* Li$_2$CoO$_2$ in P-3m1: r²SCAN+U+rVV10 density 4.11 g/cm³
* Zn2SnGeAs4 in I-4, (110) surface: r2SCAN surface energy 0.68 J/m²
* Mg$_{13}$RuRh$_6$Cu$_{21}$In in R3: r2SCAN density 6.77 g/cm³, energy above competing phases 40 meV/atom, cohesive energy 3.65 eV/atom, states at Fermi level 0.44 per eV per atom
* Ca$_2$PtAsTe in P6$_3$/mmc, neutral vacant calcium site, Ca-rich: r2SCAN defect formation energy 4.80 eV
* YCu$_2$ScSe$_4$ in P3m1: HSE06 energy of formation -1.38 eV per atom
* Ag16B15NO32 in P1: r²SCANh net moment 0.00 μB per atom
* MgVSi$_2$O$_6$ in P2$_1$/c: r²SCAN+U energy of formation -2.95 eV per atom
* ordered W$_{0.5}$Mo$_{0.5}$O$_3$ in P1: r2SCAN volume 15.0 Å³ per atom
* Ba$_2$Th$_3$CSb$_3$ in P6$_3$/mcm, (10-10) slab: r2SCAN surface energy 0.60 J/m²
* ZrGe in Fm-3m: r2SCAN density 6.65 g/cm³, energy above competing phases 20 meV/atom, cohesive energy 5.64 eV/atom, states at Fermi level 0.20 per eV per atom
* HfMo$_7$ in C2/m, (20-1) slab: r2SCAN surface energy 3.00 J/m²
* Cu2ZnSiSe4 in Pc: r2SCAN bulk modulus 70 GPa
* HfZrOs4Si2 in P4/mmm: r2SCAN density 15.10 g/cm³, energy above competing phases 198 meV/atom, cohesive energy 7.22 eV/atom
* Pt2CuB2 in P-3m1: r2SCAN energy of formation -0.07 eV per atom
* full-Heusler Na$_2$TlSb: r²SCAN+rVV10 net moment 0.00 μB per atom
* TaGeAs in P4/nmm: r2SCAN density 10.74 g/cm³, energy above competing phases 33 meV/atom, cohesive energy 5.29 eV/atom, states at Fermi level 0.26 per eV per atom
* Sr$_6$ZrO$_8$ in Fm-3m: r2SCAN density 4.74 g/cm³, energy above competing phases 19 meV/atom, cohesive energy 5.76 eV/atom
* BaPbTe$_2$ in R-3m, barium-site potassium: the study of a defect (r²SCAN, against HSE06's band edges) defect's formation energy in mid-gap, under the growth that favours it -0.37 eV
* ordered In$_{0.9375}$Ga$_{0.0625}$N in I-43m: the study of doping limits (r²SCAN+rVV10, against HSE06's band edges) p-type doping limit above the valence-band top 0.15 eV, n-type doping limit below the conduction-band bottom -3.09 eV
* RbSrCl3 in R-3, rhombohedral: r²SCAN+rVV10 energy of formation -2.63 eV per atom
* Cs3As in P63cm: the study of doping limits (r²SCAN+rVV10, against HSE06's band edges) p-type doping limit above the valence-band top 0.23 eV
* Pt$_3$AlGeSi in P2$_1$/c: r2SCAN volume 15.6 Å³ per atom
* Ni$_{10}$Ir$_5$OsTe$_{32}$ in C2/m: r2SCAN energy above competing phases 19 meV/atom, cohesive energy 3.63 eV/atom, states at Fermi level 0.39 per eV per atom
* CaYFeNbO6 in P21, neutral Nb vacancy, Nb-rich: r2SCAN defect formation energy 4.02 eV
* YHf$_2$Re$_6$ in Cmcm, species: O2: r2SCAN energy given off on taking up O2 12.33 eV per molecule, mass that the first step takes up as O2 1.5 %
* CuCrO$_4$ in Cmcm, (010) slab: r²SCAN+rVV10 semilocal ionisation energy 7.73 eV, semilocal electron affinity 7.11 eV
* LaNi$_2$Ge$_2$ in I4/mmm: r2SCAN net moment 0.00 μB per atom
* NaCu$_6$Rh$_9$O$_{18}$ in P31m, compare: mixture: PBEsol band gap in PBEsol 0.00 eV
* VFeRuAl in F-43m, (110) slab, no spin: r2SCAN surface energy 3.05 J/m²
* KCa$_4$Hg$_2$TlC$_{16}$ in C2/m: r²SCAN+rVV10 density 4.45 g/cm³, energy above competing phases 47 meV/atom, cohesive energy 5.86 eV/atom, states at Fermi level 0.24 per eV per atom
* HgZn$_2$BeTe$_4$ in P-4m2: r²SCAN+rVV10 shear modulus 23 GPa, Young's modulus 61 GPa
* Se6S in C2, interstitial H: r²SCAN+rVV10, against HSE06's band edges (remark: relaxed again to a volume 9% smaller than its try's) defect's donor level, below the conduction-band bottom 1.34 eV, defect's acceptor level, above the valence-band top 0.99 eV, defect's deepest level, from the nearer band edge 0.72 eV, formation energy of interstitial H⁺ at the valence-band top 0.95 eV